First-principles data

Compound, Symmetry, Case, Method, Remark, Result
gaseous C7H7 (SMILES C1=CC2C=C[C]1C2), -, -, ωB97M-V//ωB97X-D3(BJ), not checked against measurements, adiabatic ionization energy 7.17 eV
nitrogen substituting for oxygen in amorphous indium zinc oxide with In:Zn = 1:5, -, "mean over sites, E_F = E_c, versus ½N2 and ½O2", DFT-HSE06, "a learned potential made the glass; not checked against measurements, and a related check on crystals missed", formation energy (charge +1) 5.25 eV; formation energy (charge -1) 4.06 eV
polar o-phase (Pca21) ZrO2 (001) film with 8 layers of metal ions and vacuum on both sides, -, "2 adsorbed H2O per face in a 27 Å² cell, negative face given 1 H⁺ taken from the positive face, polar direction c", r2SCAN+rVV10, not checked against measurements, polar displacement in the film's middle as a share of the bulk's (along the bulk's direction) 108 %; polar displacement of the cations relative to the anions in the film's middle (in-plane magnitude) 0.003 Å; polar displacement of the cations relative to the anions in the film's middle (toward the positive face) 0.312 Å
Ti2N, P42/mnm, "tungsten diffusion via vacancies, substitutional on the Ti site, paired with V_Ti", DFT-r2SCAN, -, magnetic moment of W (at the transition state) 0.0 μB; relaxation volume (at the transition state) -1.9 Å³; shortest W-N distance (at the transition state) 2.00 Å; shortest W-Ti distance (at the transition state) 2.53 Å
F⁻ attack on a Si(GeH3)2F-GeH3 cluster representing SiGe with Si–Ge bond rupture in aqueous medium, -, "3 additional explicit waters, etchant concentration 1 mol/L, associative mechanism, alternative to the lowest-energy path located", PBE0-D3(BJ)/SMD//B3LYP-D4, "this method missed its lab check; rough, as a constrained structure stands in for a saddle; ωB97M-V's barriers for Ge and SiGe are far above those from measured etch rates", Gibbs energy barrier at 25 °C (largest rise from the reactants or any minimum reached first) 66.4 kJ/mol
gas-phase reaction WBr4 → WBr3 + Br, -, -, r2SCAN+rVV10//PBE0-D3(BJ), not checked against measurements, reaction enthalpy at 298 K 334.2 kJ/mol
F_Ir defect 0.3 Å beneath the Al/Ir-terminated (110) surface of IrAl, -, relaxed F position: off-site, rev-vdW-DF2, -, height of F above the clean surface's top atoms 1.09 Å; displacement of F from the lattice site 2.06 Å; distance from F to the nearest Al 1.89 Å; Bader charge of F -0.95 e; largest displacement of a host atom 0.17 Å
gaseous GeF3I, -, name: trifluoroiodogermane, CCSD(T)//ωB97X-D3(BJ), -, vertical ionization energy 11.07 eV
"substitutional C on Si sites at the WSi2(110)/TiN(111) interface (tetragonal WSi2, Ti-terminated TiN)", -, "Γ = 1/0.71 atoms/nm², 4:9 interface supercell, twisted by 0.2°, TiN lattice strained 1.2% and 0.4%", DFT-r2SCAN, "not checked against measurements; an idealized interface, with no sites tried inside the TiN; the conductor would break within itself first", free-surface segregation energy from a substitutional site in bulk WSi2 (negative if bound) (solute on the TiN fracture surface) -2.56 eV
clean C54-TiSi2(001) surface, -, "reaction aniline → C6H6N* + H* (by C-H scission), surface cell area 1.57 nm²", rev-vdW-DF2//r2SCAN+rVV10, r2SCAN+rVV10 missed its lab check on barriers; includes a rearrangement of the surface; the slab has a lower form, activation barrier (from the adsorbed state) 1.17 eV
clean Si(001) 2×1, -, "reaction GeH4(g) → GeH3* + H* (dissociative adsorption; GeH3 goes to the Ga atom and H to the Si atom) at the two atoms of one dimer (bare Si and bare Ga), 2.36 nm² supercell", rev-vdW-DF2//r2SCAN+rVV10, r2SCAN+rVV10 missed its lab check on barriers, activation barrier (from the adsorbed state) 0.50 eV; transition-state energy (relative to the separated reactants) 0.15 eV; reverse barrier 1.64 eV; overall barrier (largest rise from any state to a later one) 0.50 eV
O vacancy near the interface of amorphous HfO2 on one-layer MoS2, -, "1.1 Å into the amorphous HfO2 from interface 1, total charge +2, reaction: H in the O vacancy + H on a nearby anion → the vacancy + H2", r2SCAN+rVV10 + transition-state theory with a kT/h prefactor, one path at one site in one model; may include a change elsewhere in the stack; the reactants have a lower arrangement; not checked against measurements, log10 of the zero-point-corrected forward rate per second (at 125 °C) 0.8; log10 of the zero-point-corrected forward rate per second (at 400 °C) 6.0